Computed values

Within r2SCAN, FeAs2 in Pnnm is found to have a shear modulus G of 127 GPa and an elastic modulus (E) of 297 GPa.

ZnGaAl2 in R-3m was studied in r²SCAN+rVV10, where its shear modulus G equals 23 GPa and its elastic modulus (E) equals 64 GPa.

Sc3OsC4 in Immm was studied in r²SCAN+rVV10, where its shear modulus G equals 130 GPa and its elastic modulus (E) equals 323 GPa.

Within r²SCAN+U, monoclinic FeO3Rh in #12 is found to have a shear modulus G of 53 GPa and an elastic modulus (E) of 144 GPa.

trigonal C2NO2Tm6 in #164 was studied in r2SCAN, where its shear modulus G equals 56 GPa and its elastic modulus (E) equals 146 GPa.

Within PBEsol, hexagonal ordered Hf1.5Ti0.5B2N in #187 is found to have a shear modulus G of 207 GPa and an elastic modulus (E) of 494 GPa.

rhombohedral AlCrO3 in #161 was studied in r²SCAN+U, where its shear modulus G equals 141 GPa and its elastic modulus (E) equals 354 GPa.

Within r²SCAN+rVV10, trigonal AgB3Ta2 in #164 is found to have a shear modulus G of 116 GPa and an elastic modulus (E) of 296 GPa.

Within r2SCAN, cubic CoGaMnRh in #216 is found to have a shear modulus G of 82 GPa and an elastic modulus (E) of 213 GPa.

orthorhombic CoHoSi in #62 was studied in PBEsol, where its shear modulus G equals 71 GPa and its elastic modulus (E) equals 180 GPa.

rock-salt silicon monotelluride was studied in r²SCAN+rVV10, where its shear modulus G equals 47 GPa and its elastic modulus (E) equals 111 GPa.

hexagonal OsPTi in #189 was studied in r²SCAN+rVV10, where its shear modulus G equals 108 GPa and its elastic modulus (E) equals 284 GPa.

monoclinic Ba5Bi6O18 in #12 was studied in r2SCAN, where its shear modulus G equals 68 GPa and its elastic modulus (E) equals 172 GPa.

hexagonal MnRhSn in #194 was studied in r2SCAN, where its shear modulus G equals 38 GPa and its elastic modulus (E) equals 106 GPa.

trigonal Co4Cr2O9 in #150 was studied in r2SCAN, where its shear modulus G equals 149 GPa and its elastic modulus (E) equals 375 GPa.

Within r2SCAN, Zr5N4 in I4/m is found to have a shear modulus G of 114 GPa and an elastic modulus (E) of 291 GPa.

Within r2SCAN, triclinic ordered Zr0.5Ti0.5NbO3N in #2 is found to have a shear modulus G of 57 GPa and an elastic modulus (E) of 154 GPa.

Within r2SCAN, monoclinic Eu3Mg2O16Si4Sr3 in #13 is found to have a shear modulus G of 63 GPa and an elastic modulus (E) of 159 GPa.

Within r²SCAN+D4, trigonal I4Te3Zn2 in #164 is found to have a shear modulus G of 9 GPa and an elastic modulus (E) of 23 GPa.

Within r2SCAN, triclinic ordered K1.5Na1.5Ni2O4 in #1 is found to have a shear modulus G of 22 GPa and an elastic modulus (E) of 55 GPa.

hexagonal CuSiY in #194 was studied in r2SCAN, where its shear modulus G equals 61 GPa and its elastic modulus (E) equals 151 GPa.

Within r2SCAN, MgAl3As3Te in Pmn21 is found to have a shear modulus G of 31 GPa and an elastic modulus (E) of 79 GPa.

Within r2SCAN, tetragonal B4Ba4Be4Cl2IKNb2O18 in #102 is found to have a shear modulus G of 32.5 GPa and an elastic modulus (E) of 83.1 GPa.

Within r2SCAN, V9ON8 in P-6m2 is found to have a shear modulus G of 280 GPa and an elastic modulus (E) of 663 GPa.